At the r²SCAN+rVV10 level, a neutral H interstitial in Ba2In2O5 [Pmm2] (36-atom cell) shows a net spin magnetization integrated over the cell of 1 μB and a maximum local spin moment of 0.150 μB.
According to DFT-PBEsol, In substituting for Si in MnFeSi2 [Fm-3m] (1 in 16) (remark: doubtful) has a net spin magnetization integrated over the cell of 2.341 μB and a maximum local spin moment of 0.202 μB.
At the DFT-PBEsol level, a neutral oxygen monovacancy (V_O) (site 1 of 3) in huntite-type DyAl3B4O12 (40-site supercell) shows a net spin magnetization integrated over the cell of 10 μB and a maximum local spin moment of 4.715 μB.
At the DFT (r2SCAN) level, a neutral arsenic monovacancy (V_As) (next to 1 B and 3 Ga) in GaBAs2 [P3m1, No. 156] (36-site supercell) (remark: doubtful: the moment doesn't fit the electron count, so bands are partly filled on this k-mesh) shows a net spin magnetization integrated over the cell of 0.750 μB and a maximum local spin moment of 0.317 μB.
According to DFT (r2SCAN), a neutral Ga vacancy (site 2 of 4) in Ga4Al2P5As [P3m1] (36-atom cell) (remark: doubtful) has a net spin magnetization integrated over the cell of 0.980 μB.
According to DFT (LDA), a carbon dopant on a nitrogen site (C_N) (next to 6 Al) in YSc2Al3N6 [P-3m1, No. 164] (on 1 of 24 sublattice sites) has a net spin magnetization integrated over the cell of 0.952 μB and a maximum local spin moment of 0.244 μB.
According to HISS, Mn substituting for Sb (site 3 of 3) in hexagonal Sb2Te [P-3m1] (1 in 24) has a net spin magnetization integrated over the cell of 4.667 μB and a maximum local spin moment of 4.635 μB.
At the r²SCAN+rVV10 level, Ta substituting for Ni in Ni2GeO4 [Fd-3m] (1 in 8) shows a net spin magnetization integrated over the cell of 13 μB and a maximum local spin moment of 1.634 μB.
According to MGGAC, a neutral magnesium monovacancy (V_Mg) (site 4 of 5) in anti-B-sesquioxide-type Mg3N2 (45-site supercell) has a net spin magnetization integrated over the cell of 2 μB and a maximum local spin moment of 0.414 μB.
According to r²SCAN+D3(BJ)-ATM, a lithium dopant on a tantalum site (Li_Ta) in Ba2LaTaO6 [R-3, No. 148] (on 1 of 4 sublattice sites) has a net spin magnetization integrated over the cell of 4 μB and a maximum local spin moment of 0.501 μB.
According to r²SCAN+rVV10, a platinum dopant on an iridium site (Pt_Ir) in arsenopyrite-type IrN2 (on 1 of 12 sublattice sites) has a net spin magnetization integrated over the cell of 1 μB and a maximum local spin moment of 0.319 μB.
According to vdW-DF-cx, Fe substituting for Si in CdI2-type SiS2 [P-3m1] (1 in 9) has a net spin magnetization integrated over the cell of 2 μB and a maximum local spin moment of 1.778 μB.